Computed values

Compound & Space group & System & Theory & Result \\
\hline
GaAlP$_2$ (gallium aluminum phosphide) & #115 & P-on-Al antisite (P$_{\mathrm{Al}}$), in the growth regime where the defect forms most readily & r2SCAN with HSE06 band edges & formation energy at the VBM for charge state +2 -0.60 eV; formation energy at the VBM for charge state +1 0.56 eV; formation energy at the VBM for charge state 0 2.02 eV; formation energy at the VBM for charge state -1 4.19 eV; formation energy at the VBM for charge state -2 6.63 eV; formation energy at the VBM for charge state -3 9.71 eV \\
(110)-oriented barium molybdate surface & #141 & top layer 2 O, then BaMo & DFT (r2SCAN) & displacement of surface oxygen atoms away from the middle of the slab -0.03 angstrom \\